First-principles data

DFT (PBE) gives MgCdSn2O6 in R3 (at 16 GPa) a volume change of -9.610 %.

DFT (PBE) predicts that HgZnSe2 in P3m1 (at 1 GPa) has a volume change of -1.968 %.

r2SCAN meta-GGA predicts that La2TiRuO6 in P4/mmm (at 8 GPa) has a volume change of -3.590 %.

r2SCAN+D3(BJ) gives Ge2SiC in P-6m2 (at 1.5 GPa) a volume change of -7.756 %.

DFT (PBE) predicts that KI in P63/mmc (at 2 GPa) has a volume change of -12.82 %.

DFT (PBEsol) predicts that Cd5HgSe6 in P-3m1 (at 1 GPa) has a volume change of -1.367 %.

DFT (PBE) gives CsPbClBr2 in P4/mmm (at 2 GPa) a volume change of -7.990 %.

DFT (PBEsol) gives InScN2 in P3m1 (at 9 GPa) a volume change of -10.37 %.